Task: estimate the r²SCAN result for orthorhombic EuO2H (Pmn2_1, orthorhombic).
Answer: density 6.60 g/cc, energy relative to competing phases 27 meV/atom and cohesive energy 4.92 eV/atom

Q: What does r²SCAN give for orthorhombic TlPt3Cs (Cmcm, orthorhombic)?
A: The density is 10.70 g/cc, the cohesive energy is 4.08 eV/atom and the DOS(E_F) is 0.55 per eV per atom.

Task: estimate the r2SCAN+rVV10 result for monoclinic CoNiTe4 (P2/m, monoclinic).
Answer: net magnetization 0.0 μB per atom

Q: What does r2SCAN+rVV10 give for tetragonal CuRbBr3 (I4/mcm, tetragonal)?
A: The formation energy from the elements is -1.1 eV/atom.

Q: What does r2SCAN+rVV10 give for La2MnO4 (I4/mmm) (remark: the magnetic order is undecided)?
A: The site magnetic moment (max.) is 3.65 μ_B, the magnetization is 0.55 T, the absolute spin polarisation at the Fermi level is 29 % and the magnetic energy difference ΔE = E_other − E_FM (lowest-energy other order) is 0.9 meV per magnetic atom.

Q: What does r2SCAN+U give for MnNbO4 (C2/m)?
A: The average volume per atom is 13 Å3/atom.

Task: estimate the r2SCAN+U result for monoclinic FeO2H (P2_1/c, monoclinic).
Answer: K_0 171 GPa
As measured, FeO2H (goethite, Pnma) has a bulk modulus of 129 GPa (powder, 298 K, synchrotron XRD).

Q: What does r²SCAN give for EuSeO3 (Ama2)?
A: The density is 6.16 g/cc and the cohesive energy is 4.63 eV/atom.

Task: estimate the r2SCAN+rVV10 result for rhombohedral AlSiSe3 (R-3, rhombohedral).
Answer: net magnetization 0.0 μB per atom

Q: What does r²SCAN give for tetragonal Al13Fe2Ce3 (P-4m2, tetragonal)?
A: The density is 4.37 g/cc, the energy relative to competing phases is 146 meV/atom, the cohesive energy is 4.02 eV/atom and the DOS(E_F) is 0.53 per eV per atom.

Q: What does PBE give for monoclinic GdLaAsTe (P2_1/m, monoclinic)?
A: The computed band gap is 0.0 eV.

Q: What does PBE give for cubic TiCs4S4 (P-43m, cubic)?
A: The density is 3.36 g/cc and the cohesive energy is 3.55 eV/atom.

Q: What does PBE give for rhombohedral SnP2S6 (R3, rhombohedral)?
A: The average volume per atom is 27 Å3/atom.

Task: estimate the r²SCAN result for Li3Ca2ZnN3 (P-6m2).
Answer: net magnetization 0.0 μB per atom

Q: What does r²SCAN give for post-perovskite CoNaF3?
A: The formation energy from the elements is -2.5 eV/atom.

Q: What does r²SCAN give for trigonal MnSrTeO6 (P312, trigonal)?
A: The site magnetic moment (max.) is 2.50 μ_B, the magnetization is 0.00 T and the magnetic energy difference ΔE = E_other − E_FM (lowest-energy other order) is -3 meV per magnetic atom.